Simulation summary

β-Si3N4(0001) surface with 6.0 NH2/nm² and 6.0 NH/nm², reaction N-H* + Ta(NtBu)(NEt2)3 → N-Ta(NtBu)(NEt2)2* + HNEt2 (first ligand exchange), cell cross-section 1.50 nm² parallel to the surface / transition-state theory on HSE06-D3(BJ)//r²SCAN+rVV10 (remark: r2SCAN+rVV10 missed its lab check on barriers) / log10(k/s⁻¹) from the adsorbed state at 100 °C -5.0 / log10(k/s⁻¹) from the adsorbed state at 200 °C -1.3 / log10(k/s⁻¹) from the adsorbed state at 300 °C 1.1 / log10(k/s⁻¹) from the adsorbed state at 400 °C 2.9
H-Si(110) surface with each top Si atom singly terminated, etch step (*Si)(*SiH)2SiH + H2(g) → (*SiH)2SiH2 + *SiH (H2 breaking the Si-Si back bond), computational cell spanning 1.25 nm² in the surface plane / r²SCAN+rVV10 (remark: its k-points omit Γ, so the gap may be too wide) / E_HOMO − E_vac of the slab before reaction -5.31 eV / vacuum-aligned LUMO level of the starting slab -3.23 eV
Sn-doped polar orthorhombic HfO2 (Pca2₁) with Sn on 6.25% of cation sites, (111) growth plane, 0% biaxial strain, disorder represented by a single quasi-random Hf30Sn2O64 supercell / LDA (remark: not checked against measurements) / lattice constant a 5.188 angstrom / lattice constant b 4.974 angstrom / c lattice parameter 4.998 angstrom
SiO2 (amorphous, surface OH: 4.1 nm⁻²), band of the antisymmetric deformation of SiH3 bonded to O (2 modes per cell) at the reacting site after the step O-H* + SiH3(NiPr2) → O-SiH3* + HNiPr2, cell covering 1.5 square nanometres / rev-vdW-DF2 (remark: such values missed their lab check in r2SCAN+rVV10; one small patch, and a learned potential made the glass; the product may have lower forms) / intensity-weighted band centre (harmonic) 923 1/cm
layered Ruddlesden-Popper perovskite Ba2TiO4, stress-free, space group Cmcm / r²SCAN+rVV10 (remark: not checked against measurements; functionals give different space groups) / normalized projection of the VBM onto O atoms 0.93 / normalized projection of the VBM onto Ba atoms 0.06 / normalised weight w_Ti at the conduction band edge 0.93 / normalised weight w_O at the conduction band edge 0.05
Ge–Ru pair (neutral atoms, isolated), Ge → Ru (at rest), vs. E_lab, classical scattering on the repulsive part of V(r), lowest state found / scalar-relativistic r²SCAN (remark: not checked against measurements) / nuclear stopping cross section at 172 eV 360 eV Å² / nuclear stopping cross section at 516 eV 688 eV Å² / nuclear stopping cross section at 1719 eV 1240 eV Å² / nuclear stopping cross section at 5156 eV 2020 eV Å²
gas-phase reaction AsH2(OH) → AsH + H2O / transition-state theory on PBE0-D3(BJ) (remark: not checked against measurements; the products need a change of spin) / decadic logarithm of k∞ in s⁻¹ at a temperature of 200 °C -10.1 / decadic logarithm of k∞ in s⁻¹ at a temperature of 300 °C -5.9 / decadic logarithm of k∞ in s⁻¹ at a temperature of 400 °C -3.0
NH2NH(ads) → NH2N(ads) + H(ads) on the Mo(111) surface / r²SCAN+rVV10//rev-vdW-DF2 (remark: the same calculation in rev-vdW-DF2 missed its lab check) / activation energy (E_a) relative to the adsorbed reactant state 1.12 eV
dissociation of adsorbed SiH2Cl2 into adsorbed SiH2Cl and Cl on the Si-terminated C54-TiSi2(111) surface precovered with 3.7 N(CH3)2/nm², 1.36 nm² of surface per periodic cell / r²SCAN+rVV10//rev-vdW-DF2 (remark: the same calculation in rev-vdW-DF2 missed its lab check on clean surfaces' barriers; an adsorbed state may be short-lived; it may split as it lands; the layer rearranges into a higher form than its reference, and a lower one may exist) / activation energy (E_a) relative to the adsorbed reactant state 1.11 eV
bare W(110), ordered monolayer of the alcohol C8H18O (R-OH → RO* + ½ H2, R = octyl), 4.72 molecules per nm², 1 per cell / optB88-vdW on rev-vdW-DF2 geometries (remark: not checked against measurements; noisy by about 0.05 eV) / work function of the bare surface 5.07 eV
non-crystalline InGaZnO4, O atom (bonded to 1 In and 3 Zn; 3.98 Å from the defect) at an O vacancy (charge +2; the missing O was bonded to 2 In and 2 Zn; nearest metals Zn at 2.2 Å, In at 2.3 Å, In at 2.4 Å, Zn at 2.5 Å and Zn at 3.4 Å) / HSE06 on r²SCAN geometries (remark: such values missed their lab check; a learned potential made the glass) / C_Q(¹⁷O) 3.51 MHz
a free-standing (-101) film of 8 cation layers cut from monoclinic (P21/c) Hf0.5Zr0.5O2, Hf and Zr in alternate planes, with 5 H2O taken up on each face per 35 Å² cell / r²SCAN+rVV10 (remark: not checked against measurements; some molecules are loosely bound and turn easily; sensitive to the arrangement of H; the k-mesh can miss a band edge) / average bulk-based EA of the two surfaces 2.01 eV